- Cd$_2$AsI (R3m): PET-OMat-S (machine-learned potential) elastic stiffness coefficient c$_{44}$ 2.61 GPa, ν$_{VRH}$ 0.318, v$_L$ (polycrystal) 2.310 km s⁻¹, transverse acoustic velocity v$_T$ in polycrystalline form 1.193 km s⁻¹, Debye temperature Θ$_D$ from the average sound velocity 120.7 K
- ZnHfO$_3$ (R3c): SevenNet-l3i5 (machine-learned potential) elastic stiffness coefficient c$_{44}$ 70.03 GPa, ν$_{VRH}$ 0.288, v$_L$ (polycrystal) 5.460 km s⁻¹, transverse acoustic velocity v$_T$ in polycrystalline form 2.981 km s⁻¹, Debye temperature Θ$_D$ from the average sound velocity 433.7 K
- BaSrPt10 (P6/mmm): MACE-MPA-0 (machine-learned potential) elastic stiffness coefficient c$_{44}$ 66.83 GPa, maximum phonon frequency at Γ (simulation cell) 199.0 cm^-1, ΔH$_{mix}$ relative to BaPt$_5$ (P6/mmm) and SrPt$_5$ (P6/mmm) 4.016 meV/atom, ν$_{VRH}$ 0.330, v$_L$ (polycrystal) 3.980 km s⁻¹, transverse acoustic velocity v$_T$ in polycrystalline form 2.004 km s⁻¹
- Nb$_2$VCN$_2$ (I4/mmm): PET-OMat-S (machine-learned potential) elastic stiffness coefficient c$_{44}$ 89.51 GPa, ν$_{VRH}$ 0.287, v$_L$ (polycrystal) 7.777 km s⁻¹, transverse acoustic velocity v$_T$ in polycrystalline form 4.250 km s⁻¹, Debye temperature Θ$_D$ from the average sound velocity 641.5 K
- IrNiSi (P-62m): PET-OMat-S (machine-learned potential) elastic stiffness coefficient c$_{44}$ 109.6 GPa, maximum phonon frequency at Γ (simulation cell) 418.0 cm^-1, ν$_{VRH}$ 0.357, v$_L$ (polycrystal) 5.217 km s⁻¹, transverse acoustic velocity v$_T$ in polycrystalline form 2.461 km s⁻¹, Debye temperature Θ$_D$ from the average sound velocity 356.2 K
- zirconium diselenide (ZrSe$_2$) (P-3m1): PET-OMat-S+D3(BJ) (machine-learned potential) elastic stiffness coefficient c$_{44}$ 19.31 GPa, ν$_{VRH}$ 0.212
- TiRhCoAl (P4mm): MACE-MPA-0 (machine-learned potential) elastic stiffness coefficient c$_{44}$ 92.17 GPa, ν$_{VRH}$ 0.322, v$_L$ (polycrystal) 6.309 km s⁻¹, transverse acoustic velocity v$_T$ in polycrystalline form 3.234 km s⁻¹, Debye temperature Θ$_D$ from the average sound velocity 454.2 K
- Ti$_2$Si$_3$C$_5$ (R3m): PET-MAD-S 1.6+D3(BJ) (machine-learned potential) elastic stiffness coefficient c$_{44}$ 72.38 GPa, ν$_{VRH}$ 0.259